compound; case; theory; remark; typical nearest-neighbor distance rNN among O atoms [Å]; representative nearest-Ru distance for O atoms [Å]; representative nearest-Si distance for O atoms [Å]; typical nearest-neighbor distance rNN among Ru atoms [Å]; representative nearest-Si distance for Ru atoms [Å]; typical nearest-neighbor distance rNN among Si atoms [Å]
amorphous Ru30Si45O25; melt-quenched; GGA-PBEsol; "its elements have begun to separate, so it may depend on the cell's size; a learned potential made the glass"; 2.54; 3.33; 1.64; 2.76; 2.33; 2.66